Computed values

At the CCSD(T)//ωB97X-D3(BJ) level, the gas-phase ion-pair formation e⁻ + MnMe → Mn⁺ + CH3⁻ + e⁻ (remark: not checked against measurements; a ground state's spin is unsure) shows a thermochemical threshold energy at 0 K of 8.68 eV.
According to ωB97M-V//ωB97X-D3(BJ), the gas-phase dissociative ionization e⁻ + SiH2(AsH3) → SiH(AsH3)⁺ + H + 2 e⁻ (remark: not checked against measurements) has a thermochemical threshold energy at 0 K of 9.96 eV.